DFT results

compound & space group & theory & remark & E$_{mix}$ (ref. HfSe$_2$ and TiSe$_2$, both P$\bar{3}$m1) [meV per atom] \\
\hline
Hf$_3$TiSe$_8$ & P$\bar{3}$m1 & LAK & doubtful: it includes the strain energy of another functional's geometry & 8.905 \\